Calculated properties

Compound & Symmetry & System & Method & Remark & Result \\
\hline
post-perovskite calcium iridate & - & In_Ir, 1 in 6 & hybrid DFT (HSE06) & doubtful: it includes the strain energy of another functional's geometry & substitutional energy -1.13 eV \\
FeAl5 & I4/mcm & neutral Al vacancy (2-fold site), 24-atom cell & WC & - & density of electronic states g(E) within roughly 0.4 eV on either side of the Fermi level 0.616 states/eV per atom; DOS spin polarization near E_F -14.20 %; net spin magnetic moment per cell 1.956 Bohr magnetons; maximum spin magnetic moment on a single atom 0.699 Bohr magnetons \\